{"compound": "N diffusion along the Σ5 (001) twist grain boundary in fcc Rh", "method": "PBEsol", "remark": "the same calculation in r2SCAN missed its lab check", "ΔE_seg (reference: most stable solute site in bulk Rh, negative = segregation favored) [eV]": -0.96}
{"compound": "lateral Ru diffusion within the coincidence-lattice interface of Rh(111) on N-terminated TiN(111)", "system": "domain-matched at 16:13 surface unit cells, 13.9° twist, TiN carrying strains of -0.4% and -0.4%", "method": "RPBE", "remark": "the same calculation in r2SCAN missed its lab check; an idealized interface; not relaxed in its magnetic state", "ΔE_seg (reference: most stable solute site in bulk Rh, negative = segregation favored) [eV]": -0.10}
{"compound": "Sn diffusion along the Si-terminated 3C-SiC(111)/Rh(111) coincidence interface", "system": "domain-matched at 4:3 surface unit cells, 30° twist, SiC carrying strains of 0.7% and 0.7%", "method": "r²SCAN", "remark": "this method missed its lab check; an idealized interface", "ΔE_seg (reference: most stable solute site in bulk Rh, negative = segregation favored) [eV]": -0.12}